DFT results

Compound & Symmetry & System & Method & Remark & Result \\
\hline
PuO2 & Fm-3m & N substituting for O, 1 in 16 & DFT-HSE06 & doubtful: the cells may be in different spin or electronic states, so their differences needn't come from the stated change & DOS within ~0.4 eV of EF 0.163 states/eV per atom; largest on-site spin moment 3.675 Bohr magnetons \\
MnNb2S4Se2 & P3m1 & - & r2SCAN+rVV10 & not the ground state & DOS within ~0.4 eV of EF 0.404 states/eV per atom; spin polarization near the Fermi level 22.15 %; largest on-site spin moment 3.381 Bohr magnetons \\
orthorhombic Zr3VCo2 & Fmm2, orthorhombic & - & PET-OMat-S (machine-learned potential) & - & Γ-point frequency of the computational cell's topmost phonon branch 226.7 cm^-1 \\
tetragonal Ba5Ag(110) surface & P4/mmm, tetragonal & 11.7 Å slab & DFT-HSE06 & doubtful: it includes the strain energy of another functional's geometry & specific surface energy 0.29 J m-2 \\
trigonal AgMnSe2(11-20) surface & P-3m1, trigonal & 7.5 Å slab & DFT-r2SCAN & - & electron work function 5.35 eV \\
rhombohedral Sn2Ge3SeTe4(11-20) surface & R3m, rhombohedral & 4.3 Å slab & DFT-r2SCAN & - & E_vac − E_VBM 4.95 eV \\
cubic Cs2KIrF6(110) surface & Fm-3m, cubic & 9.6 Å slab & DFT-r2SCAN & - & E_vac − E_VBM 4.15 eV \\
orthorhombic Pd4Ag(110) surface & Immm, orthorhombic & 9.0 Å slab & DFT-PBEsol & - & specific surface energy 1.53 J m-2 \\
MnFeAl2 & Fm-3m & (110) surface, 6.1 Å film & WC & - & DOS within ~0.2 eV of EF 0.861 states/eV per atom; spin polarization near the Fermi level -50.56 %; largest on-site spin moment 2.911 Bohr magnetons \\
tetragonal Sc2NbZn(110) surface & P4/mmm, tetragonal & 6.5 Å slab & SevenNet-l3i5 (machine-learned potential) & - & specific surface energy 0.73 J m-2 \\
orthorhombic Pb6SnS7 & Immm, orthorhombic & neutral copper at an interstitial site (Cu_i), 28-site supercell, all Δμ = 0 relative to the elemental phases & DFT-HSE06 & doubtful: it includes the strain energy of another functional's geometry & ΔEf 1.20 eV \\
tetragonal CaIn2Ir4Sn4 & I-42m, tetragonal & - & DFT-PBEsol & - & formation energy -0.42 eV per atom \\
Ru5Rh2Al7 & P2/m & Ag substituting for Ru (site 2 of 3), 1 in 10 & DFT (LDA) & doubtful: it includes the strain energy of another functional's geometry & substitution energy E_sub 0.39 eV \\
orthorhombic MgSc3Zn(010) surface & Cmcm, orthorhombic & 9.5 Å slab & DFT-HSE06 & - & calculated band gap 0.00 eV \\
tetragonal SrMgAgSn2(100) surface & I-4m2, tetragonal & 6.9 Å slab & BEEF-vdW & doubtful: it includes the strain energy of another functional's geometry & specific surface energy 0.76 J m-2 \\
YNi3AlB & P6/mmm & neutral Ni vacancy, 36-atom cell & optPBE-vdW & - & DOS within ~0.4 eV of EF 0.589 states/eV per atom \\
orthorhombic YIrGa(001) surface & Pnma, orthorhombic & 11.5 Å slab & DFT-PBEsol & - & electron work function 3.08 eV \\
rhombohedral Mg2ScNbO6 & R3, rhombohedral & tin incorporated on the niobium sublattice (SnNb), substitution level 1/4 & DFT-PBEsol & - & substitution energy E_sub 5.97 eV \\
tetragonal LaYAgZn & P4mm, tetragonal & neutral yttrium-site vacancy (VY), supercell size: 32 atoms & DFT-r2SCAN & - & DOS within ~0.4 eV of EF 0.841 states/eV per atom \\
monoclinic La4As3Se & P2/c, monoclinic & - & DFT-r2SCAN & - & a-axis length 7.565 Å; b 8.735 Å; unit-cell edge length c 7.563 Å \\
monoclinic InBiS2 & Cm, monoclinic & - & DFT (LDA) & - & calculated band gap 0.37 eV \\
ScIr2Co & C2/m & - & PET-OMat-S (machine-learned potential) & - & average volume per atom 14.4 A^3/atom \\
cubic Sr2AlNbO6 & Fm-3m, cubic & gallium incorporated on the aluminum sublattice (GaAl), substitution level 1/4 & r2SCAN+rVV10 & - & substitution energy E_sub 3.28 eV \\
monoclinic Y3Sc5N8 & C2/m, monoclinic & neutral scandium-site vacancy (VSc) (site 1 of 3), 32-site supercell, all Δμ = 0 relative to the elemental phases & SevenNet-0 (machine-learned potential) & - & ΔEf 7.83 eV \\